compound, space group, method, result
AgAsS2, C2/c, DFT-r2SCAN, K0 45 GPa
NbCo4Au, F-43m, DFT-r2SCAN, average volume per atom 12.9 A^3/atom
HfTiCu4, Cmmm, DFT-r2SCAN, shear modulus μ 37.6 GPa; Young's modulus E 104 GPa; Poisson's ratio 0.38; crystallographic density Dx 9.45 g/cm³; bulk modulus (K) 148 GPa; elastic anisotropy index Aᵁ 19
C7H13N5, P-1, r2SCAN+rVV10, average Bader volume of C 7.9 Å³; average Bader volume of H 5.8 Å³; average Bader volume of N 12.9 Å³